First-principles data

Formula; Space group; Case; Theory; Remark; Result
Cu5Zn4Ga; P4/mmm; at the lattice parameters of Cu5Zn4Sn; DFT (r2SCAN); -; "mean nearest-neighbor separation 2.597 angstrom; average of the 14 shortest interatomic distances from the Ga site 2.793 angstrom"
Sc2Pd2Ge3; Cmcm; on the lattice of Sc2Ni2Ge3; DFT (r2SCAN); -; "mean nearest-neighbor separation 2.482 angstrom; average of the 10 shortest interatomic distances from the Pd site 2.659 angstrom"
C7H13ClN2O5; P2_1/c; shear strain of +1.2% between the [001] and [010] directions; rVV10; -; "mean nearest-neighbor separation 1.196 angstrom; smallest first-neighbour distance of carbon 1.090 angstrom"
thorium nitride iodide; -; free-standing 2D crystal; DFT-PBEsol; -; "mean nearest-neighbor separation 2.713 angstrom; separation of the outermost nuclei along the surface normal 6.179 angstrom; a-axis length 4.069 angstrom; average of the 4 shortest interatomic distances from the Th site 2.331 angstrom"
PtCo3Pd; Imm2; at the lattice parameters of FeCo3Pd; DFT-PBEsol; -; "mean nearest-neighbor separation 2.469 angstrom; average of the 12 shortest interatomic distances from the Pt site 2.551 angstrom"
Cs2RbCoO6; Fm-3m; -; DFT (r2SCAN); doubtful; "mean nearest-neighbor separation 2.180 angstrom; average of the 6 shortest interatomic distances from the Co site 1.781 angstrom"
Ge2Sb2Te3S2; Cm; on the lattice of Sn2Sb2Te3S2; DFT (r2SCAN); -; "mean nearest-neighbor separation 2.624 angstrom; average of the 6 shortest interatomic distances from the Ge site 3.047 angstrom"
V2CoGa; Immm; shear strain of +3.38% between the [001] and [010] directions; DFT (r2SCAN); -; "mean nearest-neighbor separation 2.472 angstrom; smallest first-neighbour distance of gallium 2.473 angstrom; longest Ga bond length in the first coordination shell 3.004 angstrom"
LaKSeTe; R3m; at the lattice parameters of LaTlSeTe; hybrid DFT (HSE06); -; "mean nearest-neighbor separation 3.179 angstrom; average of the 6 shortest interatomic distances from the K site 3.460 angstrom"
C2H6Cl5SeTa; Cmc2_1; shear strain of +2.25% between the [001] and [100] directions; r²SCAN+D3(BJ); -; "mean nearest-neighbor separation 1.636 angstrom; smallest first-neighbour distance of hydrogen 1.085 angstrom; longest H bond length in the first coordination shell 1.087 angstrom"
In4SiS4; Cc; under uniaxial strain of +2% in the [010] direction, other dimensions fixed; DFT-PBEsol; -; "mean nearest-neighbor separation 2.445 angstrom; smallest first-neighbour distance of indium 2.744 angstrom; longest In bond length in the first coordination shell 3.652 angstrom"
CrNi4Au3; I4/mmm; at the lattice parameters of CrPt4Au3; DFT-PBEsol; -; "mean nearest-neighbor separation 2.746 angstrom; average of the 12 shortest interatomic distances from the Ni site 2.796 angstrom"